DFT results

- isolated neutral Ne–Cd atom pair, lowest-energy state found, ratio of the interatomic potential to the unscreened nuclear repulsion: scalar-relativistic r²SCAN (remark: not checked against measurements) screening function (1.1 Å apart) 0.00891, screening function (1.2 Å apart) 0.00620, screening function (1.3 Å apart) 0.00430, screening function (1.4 Å apart) 0.00299, screening function (1.5 Å apart) 0.00209, screening function (1.6 Å apart) 0.00148
- isolated neutral Fe–Rb atom pair, lowest-energy state found, ratio of the interatomic potential to the unscreened nuclear repulsion: scalar-relativistic r²SCAN (remark: not checked against measurements) screening function (0.6 Å apart) 0.0383, screening function (0.7 Å apart) 0.0263, screening function (0.8 Å apart) 0.0175, screening function (0.9 Å apart) 0.0116, screening function (1 Å apart) 0.00800, screening function (1.1 Å apart) 0.00554
- isolated neutral Cl–Mo atom pair, lowest-energy state found, ratio of the interatomic potential to the unscreened nuclear repulsion: scalar-relativistic r²SCAN (remark: not checked against measurements) screening function (2 Å apart) -0.000580
- isolated neutral Rh–Sb atom pair, lowest-energy state found, ratio of the interatomic potential to the unscreened nuclear repulsion: scalar-relativistic r²SCAN (remark: not checked against measurements) screening function (1.4 Å apart) 0.00185, screening function (1.5 Å apart) 0.00122, screening function (1.6 Å apart) 0.000759, screening function (1.8 Å apart) 0.000214, screening function (2 Å apart) -3.55e-05, screening function (2.2 Å apart) -0.000129
- an isolated pair of neutral Ti and Sb atoms, lowest electronic state found, the interaction energy over the bare nuclei's repulsion: scalar-relativistic r²SCAN (remark: not checked against measurements) screening function (0.25 Å apart) 0.177, screening function (0.3 Å apart) 0.137, screening function (0.35 Å apart) 0.108, screening function (0.4 Å apart) 0.0863, screening function (0.45 Å apart) 0.0704, screening function (0.5 Å apart) 0.0583
- an isolated pair of neutral O and Te atoms, lowest electronic state found, the interaction energy over the bare nuclei's repulsion: scalar-relativistic r²SCAN (remark: not checked against measurements) screening function (1.1 Å apart) 0.00725, screening function (1.2 Å apart) 0.00421, screening function (1.3 Å apart) 0.00211, screening function (1.4 Å apart) 0.000688, screening function (1.5 Å apart) -0.000237, screening function (1.6 Å apart) -0.000814
- isolated neutral Cr–Cr atom pair, lowest-energy state found, ratio of the interatomic potential to the unscreened nuclear repulsion: scalar-relativistic r²SCAN (remark: not checked against measurements) screening function (0.2 Å apart) 0.258, screening function (0.25 Å apart) 0.198, screening function (0.3 Å apart) 0.152, screening function (0.35 Å apart) 0.119, screening function (0.4 Å apart) 0.0953, screening function (0.45 Å apart) 0.0782
- isolated neutral O–Pt atom pair, lowest-energy state found, ratio of the interatomic potential to the unscreened nuclear repulsion: scalar-relativistic r²SCAN (remark: not checked against measurements) screening function (0.5 Å apart) 0.0521, screening function (0.6 Å apart) 0.0339, screening function (0.7 Å apart) 0.0218
- isolated neutral Ni–Xe atom pair, lowest-energy state found, ratio of the interatomic potential to the unscreened nuclear repulsion: scalar-relativistic r²SCAN (remark: not checked against measurements) screening function (1.3 Å apart) 0.00233, screening function (1.4 Å apart) 0.00160, screening function (1.5 Å apart) 0.00108, screening function (1.6 Å apart) 0.000722, screening function (1.8 Å apart) 0.000302, screening function (2 Å apart) 0.000124
- isolated neutral Li–Co atom pair, lowest-energy state found, ratio of the interatomic potential to the unscreened nuclear repulsion: scalar-relativistic r²SCAN (remark: not checked against measurements) screening function (0.3 Å apart) 0.182, screening function (0.35 Å apart) 0.143, screening function (0.4 Å apart) 0.114, screening function (0.45 Å apart) 0.0930
- isolated neutral Ca–Xe atom pair, lowest-energy state found, ratio of the interatomic potential to the unscreened nuclear repulsion: scalar-relativistic r²SCAN (remark: not checked against measurements) screening function (0.25 Å apart) 0.177, screening function (0.3 Å apart) 0.138, screening function (0.35 Å apart) 0.108, screening function (0.4 Å apart) 0.0873, screening function (0.45 Å apart) 0.0716, screening function (0.5 Å apart) 0.0595
- isolated neutral Si–Au atom pair, lowest-energy state found, ratio of the interatomic potential to the unscreened nuclear repulsion: scalar-relativistic r²SCAN (remark: not checked against measurements) screening function (2 Å apart) -0.000366
- an isolated pair of neutral Co and Ge atoms, lowest electronic state found, the interaction energy over the bare nuclei's repulsion: scalar-relativistic r²SCAN (remark: not checked against measurements; r2SCAN's free Co atom has a configuration that isn't the lowest in CCSD(T)) screening function (1.5 Å apart) 0.000732, screening function (1.6 Å apart) 0.000305, screening function (1.8 Å apart) -0.000194, screening function (2 Å apart) -0.000419
- isolated neutral Ti–Cr atom pair, lowest-energy state found, ratio of the interatomic potential to the unscreened nuclear repulsion: scalar-relativistic r²SCAN (remark: not checked against measurements; r2SCAN's free Ti atom has a configuration that isn't the lowest in CCSD(T)) screening function (0.8 Å apart) 0.0165, screening function (0.9 Å apart) 0.0107, screening function (1 Å apart) 0.00692, screening function (1.1 Å apart) 0.00435, screening function (1.2 Å apart) 0.00258, screening function (1.3 Å apart) 0.00139
- isolated neutral Cl–Zn atom pair, lowest-energy state found, ratio of the interatomic potential to the unscreened nuclear repulsion: scalar-relativistic r²SCAN (remark: not checked against measurements) screening function (0.2 Å apart) 0.262, screening function (0.25 Å apart) 0.204, screening function (0.3 Å apart) 0.158, screening function (0.35 Å apart) 0.124, screening function (0.4 Å apart) 0.0990, screening function (0.45 Å apart) 0.0812
- isolated neutral Ru–Te atom pair, lowest-energy state found, ratio of the interatomic potential to the unscreened nuclear repulsion: scalar-relativistic r²SCAN (remark: not checked against measurements) screening function (1.4 Å apart) 0.00195, screening function (1.5 Å apart) 0.00130, screening function (1.6 Å apart) 0.000830, screening function (1.8 Å apart) 0.000265, screening function (2 Å apart) -4e-05, screening function (2.2 Å apart) -0.000184
- an isolated pair of neutral Mn and Bi atoms, lowest electronic state found, the interaction energy over the bare nuclei's repulsion: scalar-relativistic r²SCAN (remark: not checked against measurements) screening function (0.35 Å apart) 0.0880, screening function (0.4 Å apart) 0.0688, screening function (0.45 Å apart) 0.0548, screening function (0.5 Å apart) 0.0442, screening function (0.6 Å apart) 0.0288, screening function (0.7 Å apart) 0.0190
- isolated neutral Cd–Re atom pair, lowest-energy state found, ratio of the interatomic potential to the unscreened nuclear repulsion: scalar-relativistic r²SCAN (remark: not checked against measurements; lacks spin-orbit coupling, which matters here) screening function (1.1 Å apart) 0.00362, screening function (1.2 Å apart) 0.00258, screening function (1.3 Å apart) 0.00185, screening function (1.4 Å apart) 0.00134, screening function (1.5 Å apart) 0.000970, screening function (1.6 Å apart) 0.000698
- isolated neutral Xe–Re atom pair, lowest-energy state found, ratio of the interatomic potential to the unscreened nuclear repulsion: scalar-relativistic r²SCAN (remark: not checked against measurements) screening function (0.9 Å apart) 0.00784, screening function (1 Å apart) 0.00559, screening function (1.1 Å apart) 0.00402
- isolated neutral Ne–P atom pair, lowest-energy state found, ratio of the interatomic potential to the unscreened nuclear repulsion: scalar-relativistic r²SCAN (remark: not checked against measurements) screening function (0.35 Å apart) 0.162, screening function (0.4 Å apart) 0.133, screening function (0.45 Å apart) 0.113, screening function (0.5 Å apart) 0.0974, screening function (0.6 Å apart) 0.0725, screening function (0.7 Å apart) 0.0486
- isolated neutral Mn–Pt atom pair, lowest-energy state found, ratio of the interatomic potential to the unscreened nuclear repulsion: scalar-relativistic r²SCAN (remark: not checked against measurements) screening function (0.7 Å apart) 0.0181, screening function (0.8 Å apart) 0.0117, screening function (0.9 Å apart) 0.00774
- isolated neutral Ar–Ti atom pair, lowest-energy state found, ratio of the interatomic potential to the unscreened nuclear repulsion: scalar-relativistic r²SCAN (remark: not checked against measurements; r2SCAN's free Ti atom has a configuration that isn't the lowest in CCSD(T)) screening function (1.4 Å apart) 0.00468, screening function (1.5 Å apart) 0.00346, screening function (1.6 Å apart) 0.00253, screening function (1.8 Å apart) 0.00133, screening function (2 Å apart) 0.000653, screening function (2.2 Å apart) 0.000310
- an isolated pair of neutral Be and Hg atoms, lowest electronic state found, the interaction energy over the bare nuclei's repulsion: scalar-relativistic r²SCAN (remark: not checked against measurements) screening function (1 Å apart) 0.0103, screening function (1.1 Å apart) 0.00741, screening function (1.2 Å apart) 0.00539, screening function (1.3 Å apart) 0.00393, screening function (1.4 Å apart) 0.00287, screening function (1.5 Å apart) 0.00209
- isolated neutral B–Lu atom pair, lowest-energy state found, ratio of the interatomic potential to the unscreened nuclear repulsion: scalar-relativistic r²SCAN (remark: not checked against measurements) screening function (1 Å apart) 0.00750, screening function (1.1 Å apart) 0.00497, screening function (1.2 Å apart) 0.00330, screening function (1.3 Å apart) 0.00219, screening function (1.4 Å apart) 0.00141, screening function (1.5 Å apart) 0.000851
- isolated neutral Ag–Ag atom pair, lowest-energy state found, ratio of the interatomic potential to the unscreened nuclear repulsion: scalar-relativistic r²SCAN (remark: not checked against measurements) screening function (0.8 Å apart) 0.0151, screening function (0.9 Å apart) 0.0106, screening function (1 Å apart) 0.00757, screening function (1.1 Å apart) 0.00543, screening function (1.2 Å apart) 0.00388, screening function (1.3 Å apart) 0.00275
- isolated neutral La–W atom pair, lowest-energy state found, ratio of the interatomic potential to the unscreened nuclear repulsion: scalar-relativistic r²SCAN (remark: not checked against measurements; r2SCAN's free La atom has a configuration that isn't the lowest in CCSD(T); lacks spin-orbit coupling, which matters here) screening function (1.1 Å apart) 0.00348, screening function (1.2 Å apart) 0.00240, screening function (1.3 Å apart) 0.00163, screening function (1.4 Å apart) 0.00108, screening function (1.5 Å apart) 0.000693, screening function (1.6 Å apart) 0.000417
- isolated neutral K–Ni atom pair, lowest-energy state found, ratio of the interatomic potential to the unscreened nuclear repulsion: scalar-relativistic r²SCAN (remark: not checked against measurements) screening function (1.8 Å apart) 0.000138, screening function (2 Å apart) -1.23e-05, screening function (2.2 Å apart) -0.000216
- isolated neutral Mo–Re atom pair, lowest-energy state found, ratio of the interatomic potential to the unscreened nuclear repulsion: scalar-relativistic r²SCAN (remark: not checked against measurements) screening function (0.8 Å apart) 0.0112, screening function (0.9 Å apart) 0.00738, screening function (1 Å apart) 0.00486
- isolated neutral Rh–Lu atom pair, lowest-energy state found, ratio of the interatomic potential to the unscreened nuclear repulsion: scalar-relativistic r²SCAN (remark: not checked against measurements) screening function (0.35 Å apart) 0.0808, screening function (0.4 Å apart) 0.0631, screening function (0.45 Å apart) 0.0494, screening function (0.5 Å apart) 0.0385, screening function (0.6 Å apart) 0.0243, screening function (0.7 Å apart) 0.0160
- isolated neutral Xe–Bi atom pair, lowest-energy state found, ratio of the interatomic potential to the unscreened nuclear repulsion: scalar-relativistic r²SCAN (remark: not checked against measurements; lacks spin-orbit coupling, which matters here) screening function (1.2 Å apart) 0.00332, screening function (1.3 Å apart) 0.00247, screening function (1.4 Å apart) 0.00186, screening function (1.5 Å apart) 0.00141, screening function (1.6 Å apart) 0.00108, screening function (1.8 Å apart) 0.000621
- isolated neutral Ne–Co atom pair, lowest-energy state found, ratio of the interatomic potential to the unscreened nuclear repulsion: scalar-relativistic r²SCAN (remark: not checked against measurements) screening function (0.45 Å apart) 0.0845, screening function (0.5 Å apart) 0.0674, screening function (0.6 Å apart) 0.0447
- an isolated pair of neutral C and Ge atoms, lowest electronic state found, the interaction energy over the bare nuclei's repulsion: scalar-relativistic r²SCAN (remark: not checked against measurements) screening function (0.125 Å apart) 0.416, screening function (0.15 Å apart) 0.360, screening function (0.2 Å apart) 0.272, screening function (0.25 Å apart) 0.212, screening function (0.3 Å apart) 0.171, screening function (0.35 Å apart) 0.141